BaNi2P2 (I4/mmm) | DFT (r2SCAN) | integrated solar absorptance A_sol of an optically flat surface 47 % | quasi-static Q_LSPR (−ε1/ε2) at 800 nm 0.60 | optical reflectivity at a wavelength of 800 nm 56 % | light transmittance τv of a layer of thickness 10 nm under daylight illumination 53 % | difference in %R between polarizations (λ = 800 nm) 1 points